DFT results

With DD-RSH-CAM, we obtain for Re incorporated on the Ga sublattice in GaInZnO4 in R3m, rhombohedral a ZPL of the conduction-band-to-defect transition (initial charge state +3) of 2.65 eV, a reorganization energy for electron capture by the q = +3 defect of 1.02 eV, an average phonon energy for electron capture in charge state +3 of 90 meV, a lower-bound estimate of the Huang–Rhys parameter S for electron trapping in charge state +3 of 11.3, a classical energy barrier to non-radiative electron capture by the defect in charge state +3 of 0.65 eV and an emission peak energy for radiative electron capture in charge state +3 of 1.63 eV. Calculations on B incorporated on the Al sublattice in Al2MgO4 spinel with HSE06 yield a ZPL of the conduction-band-to-defect transition (initial charge state +1) of 6.07 eV, a reorganization energy for electron capture by the q = +1 defect of 1.35 eV, an average phonon energy for electron capture in charge state +1 of 76 meV, a lower-bound estimate of the Huang–Rhys parameter S for electron trapping in charge state +1 of 17.6, a classical energy barrier to non-radiative electron capture by the defect in charge state +1 of 4.13 eV and an emission peak energy for radiative electron capture in charge state +1 of 4.72 eV. With HSE06, we obtain for Co in an interstitial position in anatase TiO2 in I41/amd, tetragonal (remark: a lower state may be missing; this method missed its lab check on levels) a ZPL for capture of a valence-band hole (initial charge state +2) of 2.03 eV, a Franck-Condon shift d_FC for capture of a hole by a center of charge +2 of 1.40 eV, a mean energy of the phonons coupled to hole capture by a centre of charge +2 of 63 meV, a Huang–Rhys factor S (lower bound, hole capture, q = +2) of 22.1 and a classical activation barrier to radiationless hole capture at a centre of charge +2 of 0.07 eV. With DD-RSH-CAM, we obtain for W incorporated on the Sc sublattice in cubic Sc2O3 (Wyckoff 8a site, 6-fold coordinated by O, mean neighbour distance 2.12 Å) a ZPL of the conduction-band-to-defect transition (initial charge state +3) of 3.97 eV, a reorganization energy for electron capture by the q = +3 defect of 1.17 eV, an average phonon energy for electron capture in charge state +3 of 89 meV, a lower-bound estimate of the Huang–Rhys parameter S for electron trapping in charge state +3 of 13.1, a classical energy barrier to non-radiative electron capture by the defect in charge state +3 of 1.69 eV and an emission peak energy for radiative electron capture in charge state +3 of 2.81 eV. Calculations on Zr on B's site in Al7BN8 in Cm (an ordered alloy) with HSE06 (remark: this method missed its lab check on levels) yield a ZPL for capture of a valence-band hole (initial charge state 0) of 4.08 eV, a Franck-Condon shift d_FC for capture of a hole by a center of charge 0 of 0.78 eV, a mean energy of the phonons coupled to hole capture by a centre of charge 0 of 81 meV, a Huang–Rhys factor S (lower bound, hole capture, q = 0) of 9.7, a classical activation barrier to radiationless hole capture at a centre of charge 0 of 3.48 eV and a luminescence band maximum for radiative capture of a hole by the defect with charge 0 of 3.30 eV. Calculations on Cl incorporated on the O sublattice in tetragonal perovskite TiPbO3 (Wyckoff 1b site, 1-fold coordinated by Ti, mean neighbour distance 1.76 Å) with r2SCAN with HSE06 band edges + a polaron self-interaction correction (remark: this method missed its lab check on levels) yield a ZPL for capture of a valence-band hole (initial charge state 0) of 2.58 eV, a Franck-Condon shift d_FC for capture of a hole by a center of charge 0 of 0.69 eV, a mean energy of the phonons coupled to hole capture by a centre of charge 0 of 84 meV, a Huang–Rhys factor S (lower bound, hole capture, q = 0) of 8.2, a classical activation barrier to radiationless hole capture at a centre of charge 0 of 1.30 eV and a luminescence band width at 300 K for capture of a hole by the defect with charge 0 of 0.59 eV. Calculations on interstitial Na in ZrSiO4 in I41/amd with r2SCAN with HSE06 band edges (remark: a lower state may be missing) yield a ZPL for capture of a valence-band hole (initial charge state 0) of 5.61 eV, a Franck-Condon shift d_FC for capture of a hole by a center of charge 0 of 0.56 eV, a mean energy of the phonons coupled to hole capture by a centre of charge 0 of 95 meV, a Huang–Rhys factor S (lower bound, hole capture, q = 0) of 5.9, a classical activation barrier to radiationless hole capture at a centre of charge 0 of 11.34 eV and a luminescence band width at 300 K for capture of a hole by the defect with charge 0 of 0.56 eV. With DD-RSH-CAM, we obtain for Mo on C's site in C in Fd-3m (remark: not converged with the cell's size) a ZPL for capture of a valence-band hole (initial charge state -1) of 4.19 eV, a Franck-Condon shift d_FC for capture of a hole by a center of charge -1 of 0.04 eV, a luminescence band maximum for radiative capture of a hole by the defect with charge -1 of 4.15 eV and a luminescence band width at 300 K for capture of a hole by the defect with charge -1 of 0.11 eV. Calculations on Cr in an interstitial position in polar orthorhombic HfO2 in Pca21, orthorhombic with r2SCAN with HSE06 band edges (remark: a lower state may be missing; a charge may not be stable) yield a ZPL for capture of a valence-band hole (initial charge state +2) of 3.67 eV, a Franck-Condon shift d_FC for capture of a hole by a center of charge +2 of 1.12 eV, a mean energy of the phonons coupled to hole capture by a centre of charge +2 of 58 meV, a classical activation barrier to radiationless hole capture at a centre of charge +2 of 1.44 eV and a luminescence band width at 300 K for capture of a hole by the defect with charge +2 of 0.67 eV. Calculations on interstitial Mn in wurtzite GaN in P63mc with HSE06 (remark: a lower state may be missing; this method missed its lab check on levels) yield a ZPL for capture of a valence-band hole (initial charge state +1) of 2.61 eV, a Franck-Condon shift d_FC for capture of a hole by a center of charge +1 of 1.71 eV, a mean energy of the phonons coupled to hole capture by a centre of charge +1 of 39 meV, a Huang–Rhys factor S (lower bound, hole capture, q = +1) of 43.4, a classical activation barrier to radiationless hole capture at a centre of charge +1 of 0.12 eV and a luminescence band maximum for radiative capture of a hole by the defect with charge +1 of 0.89 eV. With DD-RSH-CAM, we obtain for W incorporated on the Hf sublattice in ordered Hf0.5Zr0.5O2 in P-1, triclinic (ordered phase of the alloy) a ZPL for capture of a valence-band hole (initial charge state +1) of 3.43 eV, a Franck-Condon shift d_FC for capture of a hole by a center of charge +1 of 0.97 eV, a mean energy of the phonons coupled to hole capture by a centre of charge +1 of 81 meV, a Huang–Rhys factor S (lower bound, hole capture, q = +1) of 12.0, a classical activation barrier to radiationless hole capture at a centre of charge +1 of 1.55 eV and a luminescence band maximum for radiative capture of a hole by the defect with charge +1 of 2.45 eV. Calculations on Li incorporated on the Be sublattice in wurtzite BeO with DD-RSH-CAM (remark: a lower state may be missing; this method missed its lab check on levels) yield a ZPL of the conduction-band-to-defect transition (initial charge state 0) of 9.32 eV, a reorganization energy for electron capture by the q = 0 defect of 1.81 eV, an average phonon energy for electron capture in charge state 0 of 104 meV, a lower-bound estimate of the Huang–Rhys parameter S for electron trapping in charge state 0 of 17.4, a classical energy barrier to non-radiative electron capture by the defect in charge state 0 of 7.79 eV and an emission peak energy for radiative electron capture in charge state 0 of 7.51 eV. Calculations on N in an interstitial position in zinc blende ZnTe with r2SCAN+rVV10 with HSE06 band edges (remark: a lower state may be missing) yield a ZPL of the conduction-band-to-defect transition (initial charge state 0) of 1.30 eV, a reorganization energy for electron capture by the q = 0 defect of 0.29 eV, an average phonon energy for electron capture in charge state 0 of 25 meV, a classical energy barrier to non-radiative electron capture by the defect in charge state 0 of 0.86 eV and a luminescence band width at 300 K for capture of an electron by the defect with charge 0 of 0.30 eV. Calculations on N in an interstitial position in ZB InP with HSE06 (remark: a lower state may be missing; this method missed its lab check on levels) yield a ZPL of the conduction-band-to-defect transition (initial charge state +1) of 0.89 eV and a reorganization energy for electron capture by the q = +1 defect of 0.89 eV. Calculations on vanadium (V, which isn't a vacancy) on B's site in h-BN in P63/mmc with DD-RSH-CAM (remark: this method missed its lab check on levels) yield a ZPL of the conduction-band-to-defect transition (initial charge state +1) of 4.51 eV, a reorganization energy for electron capture by the q = +1 defect of 0.60 eV, an average phonon energy for electron capture in charge state +1 of 138 meV, a lower-bound estimate of the Huang–Rhys parameter S for electron trapping in charge state +1 of 4.4, a classical energy barrier to non-radiative electron capture by the defect in charge state +1 of 6.32 eV and an emission peak energy for radiative electron capture in charge state +1 of 3.91 eV. Calculations on Re incorporated on the W sublattice in 2H-WS2 in P63/mmc, hexagonal with DD-RSH-CAM yield a ZPL for capture of a valence-band hole (initial charge state 0) of 1.06 eV, a Franck-Condon shift d_FC for capture of a hole by a center of charge 0 of 0.25 eV, a mean energy of the phonons coupled to hole capture by a centre of charge 0 of 21 meV, a Huang–Rhys factor S (lower bound, hole capture, q = 0) of 11.9, a classical activation barrier to radiationless hole capture at a centre of charge 0 of 0.67 eV and a luminescence band maximum for radiative capture of a hole by the defect with charge 0 of 0.81 eV. Calculations on Ti in an interstitial position in 4H-SiC in P63mc, hexagonal with DD-RSH-CAM (remark: a lower state may be missing; this method missed its lab check on levels) yield a ZPL for capture of a valence-band hole (initial charge state +1) of 2.08 eV, a Franck-Condon shift d_FC for capture of a hole by a center of charge +1 of 0.32 eV, a mean energy of the phonons coupled to hole capture by a centre of charge +1 of 92 meV, a Huang–Rhys factor S (lower bound, hole capture, q = +1) of 3.5, a classical activation barrier to radiationless hole capture at a centre of charge +1 of 2.37 eV and a luminescence band maximum for radiative capture of a hole by the defect with charge +1 of 1.75 eV. With r2SCAN with HSE06 band edges, we obtain for Gd incorporated on the Si sublattice in β-Si3N4 in P63/m, hexagonal (remark: this method missed its lab check on levels) a ZPL of the conduction-band-to-defect transition (initial charge state 0) of 4.36 eV, a reorganization energy for electron capture by the q = 0 defect of 1.51 eV and a luminescence band width at 300 K for capture of an electron by the defect with charge 0 of 0.83 eV. Calculations on Si incorporated on the Mo sublattice in 3R-MoS2 with DD-RSH-CAM yield a ZPL of the conduction-band-to-defect transition (initial charge state -1) of 0.75 eV, a reorganization energy for electron capture by the q = -1 defect of 0.09 eV, an average phonon energy for electron capture in charge state -1 of 31 meV, a lower-bound estimate of the Huang–Rhys parameter S for electron trapping in charge state -1 of 2.9, a classical energy barrier to non-radiative electron capture by the defect in charge state -1 of 1.22 eV and an emission peak energy for radiative electron capture in charge state -1 of 0.66 eV. Calculations on Se incorporated on the Ge sublattice in ordered Ge0.25Si0.75 in P-4m2, tetragonal (ordered phase of the alloy) with HSE06 (remark: a less sure level; a charge may not be stable; this method missed its lab check on levels) yield a ZPL of the conduction-band-to-defect transition (initial charge state +2) of 0.51 eV, a reorganization energy for electron capture by the q = +2 defect of 0.05 eV, an emission peak energy for radiative electron capture in charge state +2 of 0.47 eV and a luminescence band width at 300 K for capture of an electron by the defect with charge +2 of 0.11 eV. Calculations on H in an interstitial position in alpha-Al2O3 in R-3c, rhombohedral with r2SCAN with HSE06 band edges yield a ZPL for capture of a valence-band hole (initial charge state -1) of 5.09 eV, a Franck-Condon shift d_FC for capture of a hole by a center of charge -1 of 2.25 eV, a mean energy of the phonons coupled to hole capture by a centre of charge -1 of 67 meV, a Huang–Rhys factor S (lower bound, hole capture, q = -1) of 33.4, a classical activation barrier to radiationless hole capture at a centre of charge -1 of 0.89 eV and a luminescence band width at 300 K for capture of a hole by the defect with charge -1 of 0.99 eV. Calculations on Al in an interstitial position in rhombohedral TiBaO3 with HSE06 (remark: a lower state may be missing; this method missed its lab check on levels) yield a ZPL for capture of a valence-band hole (initial charge state +2) of 3.38 eV, a Franck-Condon shift d_FC for capture of a hole by a center of charge +2 of 1.13 eV, a mean energy of the phonons coupled to hole capture by a centre of charge +2 of 79 meV, a Huang–Rhys factor S (lower bound, hole capture, q = +2) of 14.3, a classical activation barrier to radiationless hole capture at a centre of charge +2 of 1.13 eV and a luminescence band maximum for radiative capture of a hole by the defect with charge +2 of 2.25 eV. With DD-RSH-CAM, we obtain for Ba on Ga's site in CuAu-ordered GaAlAs2 in P-4m2 (an ordered alloy) (remark: a charge may not be stable; this method missed its lab check on levels) a ZPL of the conduction-band-to-defect transition (initial charge state 0) of 1.26 eV, a reorganization energy for electron capture by the q = 0 defect of 0.26 eV, an average phonon energy for electron capture in charge state 0 of 21 meV, a classical energy barrier to non-radiative electron capture by the defect in charge state 0 of 0.99 eV, an emission peak energy for radiative electron capture in charge state 0 of 1.01 eV and a luminescence band width at 300 K for capture of an electron by the defect with charge 0 of 0.28 eV. With HSE06, we obtain for Fe in an interstitial position in sphalerite ZnSe (remark: a lower state may be missing; this method missed its lab check on levels) a ZPL of the conduction-band-to-defect transition (initial charge state +2) of 1.32 eV, a reorganization energy for electron capture by the q = +2 defect of 0.44 eV, an emission peak energy for radiative electron capture in charge state +2 of 0.88 eV and a luminescence band width at 300 K for capture of an electron by the defect with charge +2 of 0.36 eV.